{"formula": "CaTbAl4", "sg": "P-3m1", "xc": "BEEF-vdW", "mass density [g/cc]": 4.08, "D(EF) [per eV per atom]": 0.51}
{"formula": "Hf(HPO3)2", "sg": "P-3", "xc": "r2SCAN+rVV10", "cell volume per atom [Å3/atom]": 12.2}
{"formula": "SiC: 4H-SiC with 3 Cl and 1 Si added, in charge state +2, structure 1e558a", "xc": "PBEsol", "energy relative to the starting structure [eV]": -3.46}
{"formula": "KNi2Si2", "sg": "I4/mmm", "case": "(103) surface, no spin", "xc": "DFT (PBE)", "remark": "perhaps lowered by a distortion", "surface energy γ [J m⁻²]": 0.45}
{"formula": "BaPtZn", "sg": "P4/nmm", "xc": "r2SCAN+rVV10", "enthalpy of formation [eV per atom]": -0.67}
{"formula": "Na4BaO3", "sg": "C2/m", "xc": "DFT (PBEsol)", "net magnetization [μ_B/atom]": 0.00}
{"formula": "lithium-doped ZnO with a dopant concentration of 10^18 cm⁻³, grown at 1100 °C with anion share 0.9 and a hydrogen partial pressure of 10^−2 bar", "xc": "r2SCAN", "remark": "hydrogen from H2 or its compound with the anion, whichever gives it the lower chemical potential", "electronic chemical potential μe at T = 300 K [eV]": 0.177, "acceptor ionization energy EA [eV]": 0.234, "log10 of the solubility limit in cm⁻³": 20.97, "dopant supersaturation [eV]": -1.30}
{"formula": "LuScAl2O6", "sg": "Pmn21", "xc": "G0W0@r2SCAN", "smallest vertical quasi-particle gap at the G₀W₀ level with an r²SCAN reference [eV]": 8.08, "lowest direct bandgap relative to the fundamental bandgap (one-shot GW from r2SCAN) [eV]": 0.14}